Co₄InTl (space group P6̄m2) by r2SCAN -> density of states within about 0.2 eV of the Fermi level 1.180 states/eV per atom, spin polarisation near the Fermi level -73.21 %, largest spin moment on one atom 1.939 μB
TiWN (space group P3m1) by PBEsol -> density of states within about 0.2 eV of the Fermi level 0.402 states/eV per atom, mean Fermi velocity 5.431 10⁵ m/s, shear modulus (Hill average) 143.7 GPa, Young's modulus (Hill average) 366.9 GPa, elastic constant C11 489.9 GPa, elastic constant C12 128.2 GPa
NiSi2 (space group Fm-3m), -1% uniaxial strain along [110] by PBEsol -> density of states within about 0.2 eV of the Fermi level 0.297 states/eV per atom, mean Fermi velocity 6.569 10⁵ m/s, energy relative to the unstrained cell 0.527 meV/atom, uniaxial stress, positive in tension -1.467 GPa
RhCu (space group P6̄m2) by PBEsol (remark: doubtful: differences from other cells or methods may come from unequal k-meshes, smearings or other settings) -> density of states within about 0.2 eV of the Fermi level 1.554 states/eV per atom, mean Fermi velocity 2.514 10⁵ m/s, largest spin moment on one atom 0.000 μB
VTi₃Si₃Ge (space group Pm), lattice parameters set to ZrTi₃Si₃Ge values by PBEsol -> density of states within about 0.2 eV of the Fermi level 0.590 states/eV per atom
RbLaCuO₃ (space group Imm2) by PBE -> density of states within about 0.2 eV of the Fermi level 0.154 states/eV per atom
Sn2Si3C4Ge (space group R3m), +0.5% biaxial strain in the (0001) plane by LDA -> density of states within about 0.2 eV of the Fermi level 0.094 states/eV per atom, energy relative to the unstrained cell 0.742 meV/atom, mean in-plane stress, positive in tension 1.708 GPa
Si3CGe2 (space group P3m1), +0.75% biaxial strain in the (0001) plane by GFN1-xTB (tight binding) -> density of states within about 0.2 eV of the Fermi level 0.059 states/eV per atom, energy relative to the unstrained cell 0.918 meV/atom, mean in-plane stress, positive in tension 1.119 GPa